Calculated properties

r2SCAN+rVV10 gives C9H10Br2N2O3 (space group P-1) a mean Bader basin volume (C) of 8.3 Å³, a mean Bader basin volume (H) of 5.7 Å³, a mean Bader basin volume (O) of 17.6 Å³, a mean Bader basin volume (N) of 11.9 Å³ and a mean Bader basin volume (Br) of 33.7 Å³. r²SCAN predicts that ZnZr4N3 (space group P63/mmc) has a bulk modulus of 180 GPa. r²SCAN gives PbLuCuSeS2 (space group Cmcm) a mean Bader basin volume (Pb) of 24.0 Å³, a mean Bader basin volume (Lu) of 13.8 Å³, a mean Bader basin volume (Cu) of 13.0 Å³, a mean Bader basin volume (Se) of 28.1 Å³ and a mean Bader basin volume (S) of 27.2 Å³. r²SCAN predicts that Pt5P2 (space group C2/c) has a field gradient Vzz (P) of 1.80 ×10²¹ V/m² and a field gradient's asymmetry (P) of 0.70. r²SCAN predicts that Eu2Ru2O7 (space group Fd-3m) has an energy of formation of -2.16 eV/atom. r2SCAN+rVV10 gives Rb3Sn2I5Cl2 (space group I4/mmm) a band centre from the valence band top (filled shells, I 5p) of -2.97 eV, an electrons per atom (filled shells, Cl 3p) of 5.6 and a band centre from the valence band top (filled shells, Cl 3p) of -3.55 eV. r²SCAN gives Hf3ZrRu2 (space group P4/mmm) a bulk modulus of 150 GPa. r2SCAN+U+rVV10 gives Tl3CoCl6 (space group Cmc21) an energy of formation of -0.97 eV/atom. r²SCAN gives LaAcN2 (space group R-3m) a distance to the next valence band of 0.20 eV. r²SCAN gives TiWB (space group Cmcm) a resistivity times mean free path along worst axis of 26.0 ×10⁻¹⁶ Ω m². r²SCAN gives Sc4PS2 (space group Cmcm) a reflectance (450 nm) of 36 %, a reflectance (550 nm) of 41 %, a reflectance (633 nm) of 47 % and a reflectance (650 nm) of 47 %. r²SCAN gives TiPd9Zn2 (space group P4/mmm) a reflectance (450 nm) of 58 %, a reflectance (550 nm) of 69 %, a reflectance (633 nm) of 68 % and a reflectance (650 nm) of 67 %. r2SCAN shifted to the HSE06 gap predicts that MnScAlS4 (space group Imma) has a refractive index at long wavelengths of 2.48, an electronic permittivity of 6.13, a refractive index at 589 nm of 2.67, a birefringence at long wavelengths of 0.049, a birefringence at 589 nm of 0.067 and an onset of direct absorption at 1 per μm of 2.38 eV. r²SCAN predicts that NiPt2 (space group Pnma) has a log moment slope with log volume of 0.52 and a hydrostatic bulk modulus of 223 GPa. r2SCAN+rVV10 predicts that CrTeSe4 (space group C2/m) has a sizes of spin moments (with spin-orbit coupling, Cr) of 2.75 μB and a sizes of spin moments (with spin-orbit coupling, Se) of 0.14 μB. HSE06 gives Mn4O(PO4)2 (space group P21/c) a calculated band gap of 3.97 eV.